compound & space group & method & formation energy from the elements [eV atom⁻¹] \\
\hline
Hf$_{12}$TlGe$_{4}$C$_{6}$Bi & P-6 & DFT (r2SCAN) & -0.81 \\
SnGe$_{2}$O$_{6}$ & P4$_{2}$/mnm & DFT (r2SCAN) & -1.79 \\